DFT results

With r²SCAN, we obtain for B1 Fe3 [Pnma] (ε$_{biax}$ = +1% in the (010) plane) a net spin moment of 1.81 μB/atom.
Calculations on baddeleyite-type TiO2 [P21/c] (+2% uniaxial strain along [010]) with HSE yield a distance from oxygen to the furthest atom in its first coordination sphere of 2.252 Å and an average Poisson strain of -0.578 %.
Calculations on Te [P4$_{1}$] with HSE06+D3(BJ) yield a theoretical energy gap of 0.62 eV. As measured, Te (trigonal) has a band gap of 0.33 eV (thermal gap).
Calculations on Cs1 Na2 Sb1 Se4 [I$\bar{4}$2m] with PBEsol+D3(BJ) yield a hole effective mass (harmonic mean over directions) of 1.676 m_e.
Calculations on Au1 Co4 Sn5 [P4/mmm] (in the unit cell of Co$_{4}$AuGa$_{5}$) with PBEsol+DMFT yield a largest long-lived d-shell local moment in the paramagnetic state of 0.174 μ_B, a largest equal-time local magnetic moment of any d shell of 1.239 μ_B and a quasiparticle mass renormalisation of 1.283.
With r²SCAN, we obtain for Ag2 Al1 Hg1 Sc4 [R$\bar{3}$m] a bulk modulus K of 87 GPa.
With r²SCAN, we obtain for Al1 Cu3 Ti1 [R$\bar{3}$m] (R$\bar{3}$m ordering, 37% unlike pairs) (remark: doubtful: a label or description may not fit the structure that was computed) an energy relative to the R3m ordering with 57% unlike pairs of 32.66 meV per atom.
Calculations on Au2AgSn [R3m] with SevenNet-0 (machine-learned potential) yield a cell volume per atom of 22.0 Å³ per atom.
Calculations on ordered Ba$_{0.5}$Sr$_{0.5}$Cl$_{2}$ [P4/mmm] with PBEsol+D3 yield a theoretical lowest direct bandgap of 5.035 eV.
With DFT-LDA, we obtain for MnSe [P63/mmc] (remark: not the ground state) a bulk modulus K of 56 GPa.
Calculations on Au7 Cr1 [P4/mmm] with PET-OMat-S (machine-learned potential) yield a C$_{44}$ of 31.05 GPa, a Poisson's ratio ν$_{H}$ in the Hill approximation of 0.427, a v$_{L}$ (polycrystal) of 2.931 km s⁻¹, a S-wave velocity of the polycrystalline material of 1.048 km s⁻¹ and an elastic Debye temperature θ$_{D}$ of 136.3 K.
With r²SCAN+SOC, we obtain for fcc Fe [Fm-3m] (-1.5% uniaxial strain along [110], other dimensions held) a D(E) averaged from about 0.2 eV below to about 0.2 eV above E$_{F}$ of 0.826 states/eV per atom, a largest single-site spin moment (m$_{max}$) of 2.846 μ_B and a maximum absolute site-resolved orbital moment m$_{orb}$ of 0.045 μ_B. In experiments on unstrained Fe (γ (fcc), Fm-3m), the ordered moment is 0.7 μB (for Fe, approximate, metastable γ-Fe at low temperature).
With r²SCAN, we obtain for InTe2 [P-3m1] (+0.5% biaxial strain in the (10-10) plane) a cell volume per atom of 30.8 Å³ per atom.
With GGA-PBEsol, we obtain for Cs2NaMnH6 [P-3m1] a C$_{44}$ of 3.62 GPa, a largest single-site spin moment (m$_{max}$) of 2.073 μ_B, a Poisson's ratio ν$_{H}$ in the Hill approximation of 0.244, a v$_{L}$ (polycrystal) of 2.623 km s⁻¹, a S-wave velocity of the polycrystalline material of 1.526 km s⁻¹ and an elastic Debye temperature θ$_{D}$ of 190.7 K.
With rev-vdW-DF2, we obtain for Nb1 S6 Ta2 [P$\bar{3}$1m] a cell volume per atom of 19.1 Å³ per atom.
With HSE06+D3(BJ), we obtain for ordered Hf$_{0.4}$Zr$_{0.6}$Se$_{0.8}$Te$_{1.2}$ [Cm] (uniaxially strained by -4.5% along [100]) a D(E) averaged from about 0.4 eV below to about 0.4 eV above E$_{F}$ of 0.125 states/eV per atom.